First-principles data

When rhombohedral ZnCuPt2 [R-3m, rhombohedral] is calculated with r2SCAN+SOC, the calculated bandgap is 0.00 eV.
When the (311) surface of PtIn2 [Fm-3m] (5.8 Å film) is calculated with PBEsol, the surface energy is 1.21 J/m^2.
We ran HSE06 on the (010) surface of Sc2S3 [Fddd] (7.7 Å film) and found that its mean distance to the closest neighbouring atom is 2.496 Å, its slab thickness d between the centres of the outermost atoms is 5.971 Å and its shortest nearest-neighbor distance is 2.462 Å.
We ran PBEsol on the (100) surface of tetragonal Al4NiCoRu2 [I4/mmm, tetragonal] (8.3 Å film) and found that its density of states N(E) averaged over approximately E_F ± 0.2 eV is 0.765 states/eV per atom.
We ran HSE06 on the (001) surface of tetragonal Sn6Ru4Ca [I-42m, tetragonal] (4.9 Å film) (remark: doubtful: it includes the strain energy of another functional's geometry) and found that its surface energy is 1.49 J/m^2.
When trigonal Sn2FeSr2BaO9 [P-3m1, trigonal] is calculated with HSE06, the density of states N(E) averaged over approximately E_F ± 0.4 eV is 0.074 states/eV per atom, the spin polarization near E_F is 99.70 % and the highest spin magnetic moment among all atomic sites is 3.743 Bohr magnetons.
When a Ni-on-Sb substitution (3-fold site) in monoclinic Sb2AsS2 [C2/m, monoclinic] (1 in 12) is calculated with r2SCAN+rVV10, the substitutional energy is 1.42 eV.
When a neutral Cu interstitial in monoclinic Ga4InAsSb4 [Cm, monoclinic] (30-atom cell, from the pure elements) is calculated with HSE06 (remark: doubtful: it includes the strain energy of another functional's geometry), the defect formation energy is 1.66 eV.
When the (100) surface of CuZn2Al [I4/mmm] (7.5 Å film) is calculated with r2SCAN, the calculated bandgap is 0.00 eV.
When the (100) surface of tetragonal NiRhLaSi2 [I-4m2, tetragonal] (8.1 Å film) is calculated with PBEsol, the work function Φ is 4.01 eV.
When the (110) surface of orthorhombic Pt2LaGe [Pnma, orthorhombic] (7.7 Å film) is calculated with vdW-DF3-opt2, the work function Φ is 3.90 eV.
We ran HSE06 on a Si-on-Sb substitution in tetragonal Hf2Sb [I4/mmm, tetragonal] (1 in 16) and found that its substitutional energy is 0.33 eV.